Simulation summary

Calculations on an O atom (neighbours Ga at 1.86 Å (which has 4 O), In at 2.10 Å (5 O), In at 2.10 Å (4 O); 2.46 Å from the defect) at interstitial H (charge 0; as H on metal; nearest metals Zn at 1.8 Å, In at 2.2 Å, In at 3.0 Å, Zn at 3.1 Å and Zn at 3.3 Å) in underdense amorphous InGaZnO4 of density 5.53 g/cm³ with r²SCAN (remark: a learned potential made the glass; the structure isn't a minimum in HSE06; this form is never the stable one in HSE06) yield a s contribution to the local spin moment in the PAW sphere of 0.003 electrons and an on-site p spin magnetisation within the PAW radius of 0.044 electrons.

With r²SCAN, we obtain for a Ga atom (neighbours O at 1.86, 1.86, 1.87 and 1.92 Å; H at 1.99 Å; nearest metal Zn at 2.89 Å; 1.99 Å from the defect) at interstitial H (charge 0; as H on metal; nearest metals Zn at 1.7 Å, Ga at 2.0 Å, In at 2.9 Å, In at 3.0 Å and Ga at 3.2 Å) in amorphous In-Ga-Zn oxide (In:Ga:Zn = 2:1:2) (remark: a learned potential made the glass; the structure isn't a minimum in HSE06; this form is never the stable one in HSE06) a s contribution to the local spin moment in the PAW sphere of -0.007 electrons, an on-site p spin magnetisation within the PAW radius of -0.009 electrons and a d-orbital spin population in the atom's PAW sphere of 0.006 electrons.